Simulation summary

With RPBE, we obtain for Ru at the Rh(111)/N-terminated wurtzite AlN(000-1) coincidence interface (areal solute density 1/0.75 nm⁻², commensurate 4:3 surface cells, θ = 30°, ε(AlN) = -0.1%, -0.1%) (remark: the same calculation in r2SCAN missed its lab check; an idealized interface, with no sites tried inside the AlN; includes a transfer of charge that parted faces wouldn't have) a ΔW_sep per solute atom (Rice-Wang), solute on the AlN fracture surface, negative for embrittlement of 0.31 eV.
Calculations on Y at the Σ5 (001) twist grain boundary in bcc Mo (one solute atom per 0.99 nm²) with r2SCAN (remark: only its sign was checked against measurements) yield a Rice-Wang strengthening energy per solute atom (positive = strengthening, negative = embrittling), solute in its most stable site on either fracture surface of -2.37 eV and a change in ideal work of separation per area, solute in its most stable free-surface site on either side of -0.38 J/m².
With PBEsol, we obtain for substitutional P on the Co site at the coincidence-site interface of Si-terminated CoSi2(111) and elemental Ti(0001) (1 solute per 0.86 nm², 7:12 surface unit cell match, twist angle 10.9°, Ti strain -2.2% and -2.2%) (remark: the same calculation in r2SCAN missed its lab check; an idealized interface, with no sites tried inside the Ti; the partner has distorted; the fracture surfaces are metastable; may depend strongly on the coverage; the interface was relaxed in a higher electronic state; the conductor would break within itself first) an effect of solute on work of separation, per solute atom, Rice-Wang (positive = cohesion-enhancing, negative = embrittling), Ti-side fracture surface carrying the solute of -1.91 eV.
Calculations on Mo substituting for Al at the Σ5 (210)[001] symmetric tilt grain boundary in RuAl with the CsCl structure (1 solute atom per 1.19 nm²) with RPBE (remark: not checked against measurements) yield a Rice-Wang strengthening energy per solute atom (positive = strengthening, negative = embrittling), solute in its most stable site on either fracture surface of 0.19 eV.
Calculations on Al_Si at the coincidence interface of tetragonal WSi2(110) with 3C-SiC(111) terminated by Si (areal solute density 1/0.71 nm⁻², commensurate 4:9 surface cells, θ = 0.2°, ε(SiC) = -1.7%, -2.5%) with r2SCAN (remark: this method missed its lab check; an idealized interface, with no sites tried inside the SiC) yield a ΔW_sep per solute atom (Rice-Wang), solute on the WSi2 fracture surface, negative for embrittlement of -0.21 eV and a segregation-induced change in W_sep per unit area (solute staying on the WSi2 fracture surface) of -0.05 J/m².
With RPBE, we obtain for the Ir(111)/Si-terminated 3C-SiC(111) coincidence interface containing Ru (areal solute density 1/0.77 nm⁻², commensurate 4:3 surface cells, θ = 30°, ε(SiC) = 1.9%, 1.9%) (remark: the same calculation in r2SCAN missed its lab check; an idealized interface, with no sites tried inside the SiC; the conductor would break within itself first) an effect of solute on work of separation, per solute atom, Rice-Wang (positive = cohesion-enhancing, negative = embrittling), Ir-side fracture surface carrying the solute of -0.09 eV.
With PBEsol, we obtain for θ-CuAl2 (112)[1-10] symmetric tilt grain boundary containing interstitial N (1 solute atom per 0.83 nm²) (remark: not checked against measurements; it's nearly two separate defects in one place; on the faces it's nearly two separate defects; the fracture surfaces are metastable; may depend strongly on the coverage) a Rice-Wang strengthening energy per solute atom (positive = strengthening, negative = embrittling), solute in its most stable site on either fracture surface of -0.02 eV.
With RPBE, we obtain for As_Si at the (111) twin boundary of MnP-type NiSi (1 solute atom per 1.14 nm²) (remark: not checked against measurements; the cut leaves faces that lie above the crystal's plain ones) a Rice-Wang ΔW_sep per solute, no solute migration to a better surface site after cleavage (< 0 embrittling) of -0.83 eV.